| Compound | Symmetry | Theory | Result |
|---|---|---|---|
| EuPSe₃ | P2₁/c, #14 | r²SCAN+rVV10 | mean phonon frequency (Eu) 77 cm-1; mean phonon frequency (P) 377 cm-1; mean phonon frequency (Se) 134 cm-1 |
| orthorhombic chromium vanadate | - | r²SCAN+U | mean phonon frequency (Cr) 299 cm-1; mean phonon frequency (V) 416 cm-1; mean phonon frequency (O) 468 cm-1 |
| CaPdSeO₆ | P312, #149 | r2SCAN meta-GGA | mean phonon frequency (Ca) 204 cm-1; mean phonon frequency (Pd) 276 cm-1; mean phonon frequency (Se) 320 cm-1; mean phonon frequency (O) 484 cm-1 |
| double perovskite Sr₂ZnUO₆ | - | r2SCAN meta-GGA | mean phonon frequency (Sr) 129 cm-1; mean phonon frequency (Zn) 161 cm-1; mean phonon frequency (U) 172 cm-1; mean phonon frequency (O) 358 cm-1 |
| K2Na(NH2)3 | P42/m | r2SCAN meta-GGA | mean phonon frequency (K) 111 cm-1; mean phonon frequency (Na) 198 cm-1; mean phonon frequency (N) 368 cm-1; mean phonon frequency (H) 1520 cm-1 |
| SrPd₄O₈ | R3̄m, #166 | r2SCAN meta-GGA | mean phonon frequency (Sr) 119 cm-1; mean phonon frequency (Pd) 235 cm-1; mean phonon frequency (O) 448 cm-1 |
| Sr₃AcFe₂O₈ | Amm2, #38 | r²SCAN+U | mean phonon frequency (Sr) 140 cm-1; mean phonon frequency (Fe) 281 cm-1; mean phonon frequency (Ac) 103 cm-1; mean phonon frequency (O) 347 cm-1 |
| Fe₂CuGe₂ | Pmma, #51 | r2SCAN meta-GGA | mean phonon frequency (Fe) 217 cm-1; mean phonon frequency (Cu) 149 cm-1; mean phonon frequency (Ge) 163 cm-1 |
| K₂MnP₂S₆ | P2₁/c, #14 | r²SCAN+rVV10 | mean phonon frequency (K) 91 cm-1; mean phonon frequency (Mn) 130 cm-1; mean phonon frequency (P) 416 cm-1; mean phonon frequency (S) 228 cm-1 |
| OsSbSe | P21/c | r2SCAN meta-GGA | mean phonon frequency (Os) 158 cm-1; mean phonon frequency (Sb) 163 cm-1; mean phonon frequency (Se) 211 cm-1 |
| Sr(BF4)3 | P63/m | r2SCAN meta-GGA | mean phonon frequency 391 cm-1; Debye temperature of the mean phonon frequency 750 K; widest phonon gap 260 cm-1; zero point energy 72.7 meV/atom; isochoric specific heat at 298 K 0.827 J/(g K) |
| zinc sulfide (ZnS) | P3m1, #156 | r2SCAN meta-GGA | mean phonon frequency (Zn) 152 cm-1; mean phonon frequency (S) 275 cm-1 |
| tricalcium tungstate (Ca₃WO₆) | P2₁/c, #14 | r2SCAN meta-GGA | mean phonon frequency (Ca) 221 cm-1; mean phonon frequency (W) 187 cm-1; mean phonon frequency (O) 420 cm-1 |
| Li₂VO₂(PO₄) | Pna2₁, #33 | r2SCAN meta-GGA | mean phonon frequency (Li) 332 cm-1; mean phonon frequency (V) 376 cm-1; mean phonon frequency (P) 633 cm-1; mean phonon frequency (O) 499 cm-1 |
| NiPtO4 | Cmmm | r²SCAN+U | mean phonon frequency (Ni) 250 cm-1; mean phonon frequency (Pt) 205 cm-1; mean phonon frequency (O) 479 cm-1 |
| chalcopyrite silver indium sulfide | I4̄2d, #122 | r2SCAN meta-GGA | mean phonon frequency (Ag) 66 cm-1; mean phonon frequency (In) 123 cm-1; mean phonon frequency (S) 247 cm-1 |